{"formula": "low-density amorphous structure of InGaZnO4 at 5.53 grams per cubic centimetre", "case": "O atom (bonded to 1 Ga and 2 Zn; 3.14 Å from the defect) at interstitial H (charge +1; as a hydroxyl; nearest metals Zn at 2.5 Å, In at 2.6 Å, Zn at 2.6 Å, Ga at 2.7 Å and Zn at 2.9 Å)", "xc": "LAK on r²SCAN geometries", "remark": "such values missed their lab check; a learned potential made the glass; the structure isn't a minimum in HSE06; includes a lasting rearrangement of the glass", "¹⁷O QCC (C_Q) [MHz]": -3.53}